Computed values

B2GP-PLYP-D3(BJ)//ωB97X-D3(BJ) run on gas-phase dissociative ionization e⁻ + MgCl(NEt2) → Mg(NEt2) + Cl⁺ + 2 e⁻ (remark: not checked against measurements) finished: thermochemical reaction threshold ΔE(0 K) = 17.75 eV
r2SCAN-D4//ωB97X-D3(BJ) run on the gas-phase ion-pair formation e⁻ + Ni(OAc) → Ni⁺ + OAc⁻ + e⁻ (remark: not checked against measurements) finished: thermochemical reaction threshold ΔE(0 K) = 9.11 eV
r2SCAN-D4//ωB97X-D3(BJ) run on the gas-phase dissociative ionization e⁻ + InCl2(NHtBu) → InCl2 + NHtBu⁺ (rearranged) + 2 e⁻ (remark: not checked against measurements) finished: thermochemical reaction threshold ΔE(0 K) = 7.51 eV
PBE0-D3(BJ)//ωB97X-D3(BJ) run on electron-induced loss of a singly charged iodine cation from gas-phase SiH₂BrI leaving neutral SiH₂Br and 2 free electrons (remark: not checked against measurements) finished: thermochemical reaction threshold ΔE(0 K) = 13.46 eV
r2SCAN-D4//ωB97X-D3(BJ) run on production of CF₂⁻ plus C₂F₃ by dissociative attachment of a free electron to vapor-phase CF₂CFCF₂, parent molecule: pentafluoroallyl radical (remark: not checked against measurements) finished: thermochemical reaction threshold ΔE(0 K) = 3.10 eV
B2GP-PLYP-D3(BJ)//ωB97X-D3(BJ) run on the gas-phase dissociative ionization e⁻ + SnH3(NHtBu) → SnH2(NHtBu) + H⁺ + 2 e⁻ (remark: not checked against measurements) finished: thermochemical reaction threshold ΔE(0 K) = 16.53 eV
ωB97M-V//ωB97X-D3(BJ) run on reaction W(CO)₅(NH₃)(g) + e⁻ → W(CO)₄(NH₃)⁻(g) + CO⁺(g) + e⁻ (remark: not checked against measurements) finished: thermochemical reaction threshold ΔE(0 K) = 14.75 eV
PBE0-D3(BJ)//ωB97X-D3(BJ) run on gas-phase dissociative ionization e⁻ + SnH2Et2 → SnHEt2 + H⁺ + 2 e⁻ (remark: not checked against measurements) finished: thermochemical reaction threshold ΔE(0 K) = 16.73 eV
PBE0-D3(BJ)//ωB97X-D3(BJ) run on Cl⁻ formation from gaseous TiCl₃I by electron-induced ion-pair dissociation, leaving TiCl₂I⁺ (remark: not checked against measurements) finished: thermochemical reaction threshold ΔE(0 K) = 9.00 eV
CCSD(T)//ωB97X-D3(BJ) run on gas-phase negative ion formation via e⁻ + CHF₃ → CF₃ + H⁻ (remark: not checked against measurements) finished: thermochemical reaction threshold ΔE(0 K) = 3.82 eV
r2SCAN-D4//ωB97X-D3(BJ) run on dissociative electron ionisation of isolated CoCl₂(NH₃) (products: CoCl₂, NH₃⁺, 2 e⁻) (remark: not checked against measurements) finished: thermochemical reaction threshold ΔE(0 K) = 11.03 eV
PBE0-D3(BJ)//ωB97X-D3(BJ) run on gas-phase dissociative ionization e⁻ + HfCp2(OMe)2 → HfCp(OMe)2 + Cp⁺ + 2 e⁻ (remark: not checked against measurements) finished: thermochemical reaction threshold ΔE(0 K) = 11.76 eV
CCSD(T)//ωB97X-D3(BJ) run on ion-pair dissociation of gaseous Sb(OH) into Sb⁺ and OH⁻ by electron impact (remark: not checked against measurements; an atom's spin-orbit lowering may be too small) finished: thermochemical reaction threshold ΔE(0 K) = 9.90 eV
PBE0-D3(BJ)//ωB97X-D3(BJ) run on production of OH⁻ plus SiF(OH)₂ by dissociative attachment of a free electron to vapor-phase SiF(OH)₃ (remark: not checked against measurements) finished: thermochemical reaction threshold ΔE(0 K) = 4.06 eV
B2GP-PLYP-D3(BJ)//ωB97X-D3(BJ) run on electron-induced loss of a singly charged chlorine cation from gas-phase CoOCl leaving neutral CoO and 2 free electrons (remark: not checked against measurements; spin-contaminated) finished: thermochemical reaction threshold ΔE(0 K) = 17.60 eV
B2GP-PLYP-D3(BJ)//ωB97X-D3(BJ) run on gas-phase dissociative ionization e⁻ + AsCl2(NHtBu) → AsCl2 + NHtBu⁺ (rearranged) + 2 e⁻ (remark: not checked against measurements) finished: thermochemical reaction threshold ΔE(0 K) = 7.77 eV
PBE0-D3(BJ)//ωB97X-D3(BJ) run on electron-induced loss of a singly charged hydrogen cation from gas-phase NiHI leaving neutral NiI and 2 free electrons (remark: not checked against measurements) finished: thermochemical reaction threshold ΔE(0 K) = 15.81 eV
r2SCAN-D4//ωB97X-D3(BJ) run on the gas-phase dissociative ionization e⁻ + iPr → C3H6 + H⁺ + 2 e⁻, parent molecule: isopropyl radical (remark: not checked against measurements) finished: thermochemical reaction threshold ΔE(0 K) = 15.37 eV
PBE0-D3(BJ)//ωB97X-D3(BJ) run on gas-phase ion-pair formation e⁻ + GeH3(iPr) → GeH3⁻ + iPr⁺ + e⁻ (remark: not checked against measurements) finished: thermochemical reaction threshold ΔE(0 K) = 8.69 eV
ωB97M-V//ωB97X-D3(BJ) run on the gas-phase dissociative electron attachment e⁻ + PCl2(SMe) → PCl2⁻ + SMe (remark: not checked against measurements) finished: thermochemical reaction threshold ΔE(0 K) = 1.05 eV
PBE0-D3(BJ)//ωB97X-D3(BJ) run on gas-phase dissociative electron attachment e⁻ + GeF4(NMe3) → GeF3(NMe3)⁻ (as loosely held pieces) + F (remark: not checked against measurements) finished: thermochemical reaction threshold ΔE(0 K) = 2.10 eV
r2SCAN-D4//ωB97X-D3(BJ) run on electron-induced loss of a singly charged fluorine cation from gas-phase GeF(OH)₃ leaving neutral Ge(OH)₃ and 2 free electrons (remark: not checked against measurements) finished: thermochemical reaction threshold ΔE(0 K) = 22.87 eV
B2GP-PLYP-D3(BJ)//ωB97X-D3(BJ) run on production of OH⁻ plus Lu(OH) by dissociative attachment of a free electron to vapor-phase Lu(OH)₂ (remark: not checked against measurements) finished: thermochemical reaction threshold ΔE(0 K) = 2.74 eV
PBE0-D3(BJ)//ωB97X-D3(BJ) run on MnCl(CO)₂⁻ + CO channel of dissociative attachment to MnCl(CO)₃ in the gas phase (remark: not checked against measurements; the double hybrid and the other functionals disagree; a ground state's spin is unsure) finished: thermochemical reaction threshold ΔE(0 K) = -1.00 eV